low-density a-InGaZnO4 (ρ = 5.53 g/cm³), O atom (of a hydroxyl; neighbours Ga at 1.92 Å (which has 4 O), Zn at 1.96 Å (4 O), Zn at 2.39 Å (5 O); H at 0.974 Å; 0.97 Å from the defect) at interstitial H (charge +1; as a hydroxyl; nearest metals Zn at 2.3 Å, Ga at 2.4 Å, Zn at 2.8 Å, Zn at 2.9 Å and Zn at 3.1 Å) by LAK ΔSCF on r²SCAN geometries (remark: a learned potential made the glass; without the cell's charged background, about 0.2 eV higher per unit of positive charge) -> ΔBE(O 1s) relative to the O mean in the defect-free film 2.21 eV
(2×2)-O_fcc/Ir(111) at θ_O = 0.25, O atom (bonded to C, and to Ir of the surface) of intact adsorbed HCOOH, adsorption density 0.98 nm⁻² by RPBE ΔSCF on r²SCAN+rVV10 geometries (remark: not checked against measurements) -> O 1s core-level shift (CLS) from O bound to C in gas-phase HCOOH after conversion to the vacuum scale by adding the adsorbate-free surface's work function -1.24 eV
hydroxylated monoclinic HfO2(001), with 7.6 bridging OH per nm², O atom (in C6H17HfN2O; bonded to H and Hf, and to Hf of the surface) of the adsorbed product of the step O-Hf(NEtMe)3* + H2O → O-Hf(NEtMe)2(OH)* + HNEtMe (earlier: Hf(NEtMe)4 binds at O-H and loses NEtMe as HNEtMe), coverage 0.95 per nm² by PBEsol ΔSCF on r²SCAN+rVV10 geometries (remark: not checked against measurements; the product may have lower forms) -> XPS chemical shift of O 1s vs. O bonded to 2 H in H2O(g) -3.00 eV
amorphous Al2O3 sandwiched between W(110) electrodes with 6.2 additional O atoms/nm², added O atom (bonded to 6 W at 1.95 to 2.63 Å; 3.3 Å into the electrode from the electrode's outer plane) at interstitial O (3.3 Å into the electrode from the electrode's outer plane) in a stack by LAK ΔSCF on r²SCAN geometries (remark: atoms' shifts narrowly missed their lab check; one small model of the interface; the stack has a lower, rebuilt form; the shift's zero is unsure by a few tenths of an eV; includes this model's interface dipole) -> O 1s CLS vs. the mean BE 3–5.5 Å from the metal in defect-free a-Al2O3 -0.20 eV
amorphous In-Ga-Zn oxide (In:Ga:Zn = 1:1:2), O atom (neighbours Ga at 1.82 Å (which has 4 O), Zn at 1.92 Å (4 O), Zn at 1.95 Å (3 O); 3.47 Å from the defect) at an O vacancy (charge 0; the missing O was bonded to 2 In and 2 Zn; nearest metals Zn at 1.7 Å, In at 2.2 Å, In at 2.6 Å, Zn at 3.0 Å and Ga at 3.1 Å) by HSE06 ΔSCF on r²SCAN geometries (remark: not checked against measurements; a learned potential made the glass) -> ΔBE(O 1s) relative to the O mean in the defect-free film -0.65 eV
GeO2 on Ge(111), O atom (bonded to 2 Ge at 1.74 to 1.75 Å with an angle of 129°; 4.6 Å into the amorphous GeO2 from the interface) in a stack by PBEsol ΔSCF on HSE06 geometries (remark: atoms' shifts narrowly missed their lab check; one small model of the interface) -> O 1s XPS peak shift towards higher binding energy from the average position inside the amorphous GeO2 -0.03 eV, initial-state O 1s core-level shift with respect to the average line position inside the a-GeO2 0.05 eV, core-hole screening contribution to the O 1s shift with respect to the average line in the interior of the amorphous GeO2 -0.08 eV
amorphous In2O3, O atom (of a hydroxyl; neighbours In at 2.12 Å (which has 6 O), In at 2.31 Å (6 O); H at 0.988 Å; 0.99 Å from the defect) at interstitial H (charge -1; as a hydroxyl; nearest metals In at 2.6 Å, In at 2.6 Å, In at 2.8 Å, In at 2.9 Å and In at 3.0 Å) by HSE06 ΔSCF on r²SCAN geometries (remark: a learned potential made the glass; it may ionize in a larger cell; metals trap two of the electrons, and in HSE06 such forms are almost never as stable as charge +1; includes a lasting rearrangement of the glass; without the cell's charged background, about 0.2 eV higher per unit of positive charge) -> ΔBE(O 1s) relative to the O mean in the defect-free film 0.93 eV
TiN(111)/orthorhombic Hf0.5Zr0.5O2/TiN(111) stack with 5.6 additional O atoms per nm², O atom (bonded to 3 Ti at 2.17 to 2.27 Å and 2 Zr at 2.18 to 2.43 Å; 3.3 Å from the defect's centre; 1.4 Å outside the electrode's outer plane that the polarization points away from) at Cl on O's site (1.6 Å into the orthorhombic Hf0.5Zr0.5O2 from the electrode's outer plane that the polarization points away from) in a stack by r²SCAN ΔSCF (remark: atoms' shifts narrowly missed their lab check; one small model of the interface; the oxide has a head-to-head domain wall) -> change in the same atom's O 1s binding energy on introducing the defect 0.26 eV